Mo4IrRhCu2 in P4/mmm, -3% (001) biaxial strain
functional: GGA-PBEsol
mean atomic volume: 13.5 Å³/atom

Pd6Cu in R-3
functional: GGA-PBEsol
mean atomic volume: 14.2 Å³/atom

SnC2N2Se2 in P-1, at 2 GPa
functional: rev-vdW-DF2
remark: doubtful
electron band mass: 1.01 mₑ

CrPt4Ni3 in I4/mmm
functional: GGA-PBEsol
bulk elastic modulus: 251 GPa

In4SSeTe4 in Cm
functional: r2SCAN+D3(BJ)
ρ_calc: 6.126 g/cm^3
average nearest-neighbor distance: 2.748 Å
length of lattice vector a: 19.78 Å
lattice parameter b: 4.094 Å
lattice parameter c: 7.277 Å
conventional unit-cell parameter β: 96.10 deg

Ru2TaVO8 in Imm2, +2.4% (010) biaxial strain
functional: r²SCAN
maximum first-shell V–neighbour separation r_max: 2.148 Å
(010) out-of-plane strain: -1.417 %

Sb3S4 in P63/m
functional: GGA-PBEsol
mean atomic volume: 24.0 Å³/atom

K6O2ClBr in Cmmm
functional: HSE
mean atomic volume: 28.0 Å³/atom

La3Ni2Ge2 in Immm
functional: r2SCAN+rVV10
mean atomic volume: 23.4 Å³/atom

Ru5CuAl6 in Cmmm
functional: r²SCAN
DOS within ~0.4 eV of E_F: 0.529 states/eV per atom

RbRhS2 in R-3m
functional: r2SCANh
mean atomic volume: 20.9 Å³/atom

Hf2ZrSnS8 in P1
functional: rev-vdW-DF2
remark: doubtful: the gap is so narrow that the bands may be inverted
hole effective mass (harmonic mean over directions): 0.680 mₑ